DFT results

Task: estimate the r2SCAN result for polar orthorhombic (Pca21) ZrO2 with uncompensated vacancies on 3.12% of the O sites ((001) film at 0% biaxial strain, Zr32O62 cell, single domain, axis 1 the long one and 3 along the polarization as counted from fluorite) (remark: not checked against measurements).
Answer: elastic constant C44 85 GPa, elastic constant C55 84 GPa and elastic constant C66 122 GPa

Q: What does LDA give for polar orthorhombic (Pca21) HfO2 with Ba on 3.12% of the cation sites and compensating vacancies on 1.56% of the O sites (stress-free, one quasi-random Hf31BaO63 cell, single domain, axis 1 the long one and 3 along the polarization as counted from fluorite) (remark: not checked against measurements)?
A: The elastic constant C44 is 93 GPa, the elastic constant C55 is 94 GPa and the elastic constant C66 is 129 GPa.

Task: estimate the r2SCAN result for polar orthorhombic (Pca21) Hf0.5Zr0.5O2 with Ce on 6.25% of the cation sites ((001) film at -1% biaxial strain, one quasi-random Hf15Zr15Ce2O64 cell, single domain, axis 1 the long one and 3 along the polarization as counted from fluorite) (remark: not checked against measurements).
Answer: elastic constant C44 90 GPa, elastic constant C55 89 GPa and elastic constant C66 131 GPa

Q: What does PBEsol give for polar o-HfO2 with 6.25% of the cations replaced by Gd and 1.56% of the O sites left vacant as compensation ((111) layer strained biaxially by +2%, random alloy modelled by a single Hf30Gd2O63 SQS, no domain walls, long axis as 1 and polarization direction as 3, fluorite taken as the nonpolar reference) (remark: not checked against measurements)?
A: The elastic constant C44 is 77 GPa, the elastic constant C55 is 55 GPa and the elastic constant C66 is 97 GPa.

Q: What does LDA give for polar orthorhombic ZrO2 (space group Pca2₁) ((011) film, equibiaxial strain -3%, single domain, long axis labelled 1, polarization axis labelled 3 with its sense taken from the fluorite parent) (remark: not checked against measurements)?
A: The elastic constant C44 is 81 GPa, the elastic constant C55 is 101 GPa and the elastic constant C66 is 144 GPa.

Q: What does LDA give for polar orthorhombic (Pca21) Hf0.5Zr0.5O2 with La on 6.25% of the cation sites and compensating vacancies on 1.56% of the O sites ((111) film at +2% biaxial strain, one quasi-random Hf15Zr15La2O63 cell, single domain, axis 1 the long one and 3 along the polarization as counted from fluorite) (remark: not checked against measurements)?
A: The elastic constant C44 is 77 GPa, the elastic constant C55 is 67 GPa and the elastic constant C66 is 99 GPa.

Q: What does LDA give for polar orthorhombic (Pca21) ZrO2 with Al on 6.25% of the cation sites and compensating vacancies on 1.56% of the O sites ((111) film at -1% biaxial strain, one quasi-random Zr30Al2O63 cell, single domain, axis 1 the long one and 3 along the polarization as counted from fluorite) (remark: not checked against measurements)?
A: The elastic constant C44 is 66 GPa, the elastic constant C55 is 2 GPa and the elastic constant C66 is 84 GPa.

Task: estimate the PBEsol result for Pca2_1 Hf0.5Zr0.5O2:(Gd,Ti) with 12.5% Gd and 6.25% Ti on the cation sublattice and 3.12% charge-compensating V_O on the O sublattice (stress-free, one Hf13Zr13Gd4Ti2O62 SQS, monodomain, 1 = long axis, 3 = polarization direction with fluorite as the nonpolar reference) (remark: not checked against measurements; the polar phase is strongly distorted).
Answer: elastic constant C44 70 GPa, elastic constant C55 63 GPa and elastic constant C66 82 GPa

Q: What does PBEsol give for polar orthorhombic (Pca21) ZrO2 with Sr on 3.12% of the cation sites and compensating vacancies on 1.56% of the O sites ((001) film at +1% biaxial strain, one quasi-random Zr31SrO63 cell, single domain, axis 1 the long one and 3 along the polarization as counted from fluorite) (remark: not checked against measurements)?
A: The elastic constant C44 is 76 GPa, the elastic constant C55 is 69 GPa and the elastic constant C66 is 98 GPa.

Task: estimate the LDA result for Pca2₁ HfO2 with 6.25% Ce on the cation sites ((001) layer strained biaxially by -1%, random alloy modelled by a single Hf30Ce2O64 SQS, no domain walls, long axis as 1 and polarization direction as 3, fluorite taken as the nonpolar reference) (remark: not checked against measurements).
Answer: elastic constant C44 95 GPa, elastic constant C55 100 GPa and elastic constant C66 144 GPa

Task: estimate the r2SCAN+rVV10 result for polar o-Hf0.5Zr0.5O2 with 3.12% of the cations replaced by Sr and 1.56% of the O sites left vacant as compensation ((001) layer strained biaxially by -1%, random alloy modelled by a single Zr16Hf15SrO63 SQS, no domain walls, long axis as 1 and polarization direction as 3, fluorite taken as the nonpolar reference) (remark: not checked against measurements).
Answer: elastic constant C44 91 GPa, elastic constant C55 92 GPa and elastic constant C66 128 GPa

Task: estimate the HSE06 result for Pca2₁ HfO2 with 6.25% Ce on the cation sites (stress-free, one Hf30Ce2O64 SQS, monodomain, 1 = long axis, 3 = polarization direction with fluorite as the nonpolar reference) (remark: not checked against measurements).
Answer: elastic constant C44 96 GPa, elastic constant C55 86 GPa and elastic constant C66 128 GPa

Q: What does r2SCAN give for polar orthorhombic (Pca21) HfO2 with N on 1.56% of the anion sites and F on 1.56% of the anion sites (cell and ions relaxed to zero stress, Hf32O62NF cell, single-domain state, 1 along the long axis, 3 along P measured from the fluorite phase) (remark: not checked against measurements)?
A: The elastic constant C44 is 95 GPa, the elastic constant C55 is 92 GPa and the elastic constant C66 is 134 GPa.

Task: estimate the r2SCAN result for Pca2₁ HfO2 with 3.12% Si on the cation sites (stress-free, one Hf31SiO64 SQS, monodomain, 1 = long axis, 3 = polarization direction with fluorite as the nonpolar reference) (remark: not checked against measurements).
Answer: elastic constant C44 87 GPa, elastic constant C55 73 GPa and elastic constant C66 116 GPa

Task: estimate the HSE06 result for the polar o-phase of ZrO2 (Pca2_1) with Ge substituting 6.25% of the cations and 3.12% of the O sites left vacant without charge compensation (stress-free, one Zr30Ge2O62 SQS, monodomain, 1 = long axis, 3 = polarization direction with fluorite as the nonpolar reference) (remark: not checked against measurements).
Answer: elastic constant C44 80 GPa, elastic constant C55 69 GPa and elastic constant C66 95 GPa

Q: What does PBEsol give for polar orthorhombic (Pca21) ZrO2 with Cr on 6.25% of the cation sites and compensating vacancies on 1.56% of the O sites (stress-free, one quasi-random Zr30Cr2O63 cell, single domain, axis 1 the long one and 3 along the polarization as counted from fluorite) (remark: not checked against measurements)?
A: The elastic constant C44 is 76 GPa, the elastic constant C55 is 69 GPa and the elastic constant C66 is 111 GPa.